Calculated properties

cubic Ge3N4 [I-43d, #220] by DFT (PBE) => unit-cell edge length a 6.879 Å, mass per unit volume 5.589 g/cm^3, average distance from each atom to its closest neighbor 1.866 Å, minimum pair distance r_min around Ge sites 1.866 Å; vs measured: Ge3N4 (rhombohedral, R-3): density 5.25 g/cm³ (pycnometry)
beta-Ag2Te, +1.5% (001) biaxial strain, out-of-plane dimension fixed by DFT (r2SCAN) => calculated bandgap 0.00 eV; vs measured: unstrained Ag2Te (P21/c): band gap 0.06 eV
cubic Bi2FeAlO6 [Fm-3m, #225] by PW91 (remark: doubtful) => density of states N(E) averaged over approximately E_F ± 0.2 eV 0.407 states/eV per atom, largest on-site spin moment 0.868 Bohr magnetons
B4N3P [P-43m] by PET-OMAD-S (machine-learned potential) (remark: without LO-TO splitting) => highest phonon wavenumber at q = 0 (without LO–TO splitting) 1169 cm^-1
tetragonal MgZn4O5 [I-4m2, #119], -3% equibiaxial strain in (100) by DFT (LDA) => average electron effective mass 0.17 m_e
orthorhombic Sn2GeSiO8 [Cmm2, #35] by SevenNet-0 (machine-learned potential) => modulus of rigidity (Hill average) 105.2 GPa, aggregate Young's modulus Y (VRH) 267.1 GPa
Ta3GeSi5 [Cm] by PET-OMat-S (machine-learned potential) => frequency of the lowest Γ-point optical mode (negative values denote imaginary frequencies) 106.8 cm^-1
wurtzite AlP [P63mc, #186] by DFT (PBE) => average volume per atom 20.9 Å3/atom
rhombohedral Mg6ZnS7 [R-3m, #166], -2.25% equibiaxial strain in (0001) by DFT (PBE) (remark: doubtful) => hole conductivity effective mass (directional harmonic mean) 0.923 m_e
orthorhombic Ta3Al5 [Pmmm, #47], -1.2% equibiaxial strain in (010) by DFT (r2SCAN) => unit-cell edge length a 3.805 Å, lattice parameter b 4.112 Å, c lattice constant 8.143 Å, mass per unit volume 8.834 g/cm^3, average distance from each atom to its closest neighbor 2.739 Å, distance from aluminum to the closest atom in its first coordination shell 2.689 Å
monoclinic Al5InGa2Sb2As6 [Pm, #6], uniaxial strain ε = +2% along [010] by PBE+rVV10L => average volume per atom 25.8 Å3/atom
monoclinic RbFePBr [Cc, #9] by DFT (PBE) (remark: doubtful: it includes the strain energy of another functional's geometry) => formation enthalpy -0.47 eV atom⁻¹
trigonal SiPI [P3m1, #156] by rev-vdW-DF2 => mass per unit volume 4.289 g/cm^3, average distance from each atom to its closest neighbor 2.544 Å, unit-cell edge length a 3.611 Å, c lattice constant 6.376 Å, mean distance between the phosphorus site and the 3 closest atoms 2.322 Å
monoclinic KBaAu2Al2 [Cm, #8] by PET-OMat-S (machine-learned potential) => bulk modulus K 32 GPa
Hf2Zr2C3N [R-3m], -1.2% biaxial strain in the (0001) plane by DFT (PBE) => average volume per atom 12.4 Å3/atom
hexagonal Na2SrSnO4 [P-6m2, #187] by MACE-MPA-0 (machine-learned potential) => elastic stiffness constant C44 40.74 GPa, Poisson's ratio (Voigt–Reuss–Hill average) 0.374